Computed values

| compound | space group | system | functional | remark | result |
|---|---|---|---|---|---|
| LaCo | P63/mmc | - | PBEsol+DMFT | - | calculated bandgap energy 0.00 eV |
| HgBe4SSe4 | R3m | - | GGA-PBEsol | - | average volume per atom 18.4 Å³ per atom |
| Co3Pt4Cu5 | P3m1 | - | r2SCAN+rVV10 | doubtful: it includes the strain energy of another functional's geometry | enthalpy of formation 0.03 eV/atom |
| HfNiGa | P6̄2m, No. 189 | - | HSE | - | density of states N(E) averaged over approximately EF ± 0.2 eV 0.184 states/eV per atom |
| PuIn2 | Fd-3m | - | DFT-LDA | - | B0 72 GPa |
| Ti2Mo8AlNi | P-1 | - | MVS | - | density of states N(E) averaged over approximately EF ± 0.4 eV 0.931 states/eV per atom |
| 2H-CuAlO2 | P63/mmc | +2.25% shear strain between [1-100] and [0001] | TASK | - | calculated bandgap energy 2.66 eV |
| Ba2CuOsO6 | I4/m | -4.5% biaxial strain in the (001) plane | r²SCAN | - | calculated bandgap energy 0.00 eV |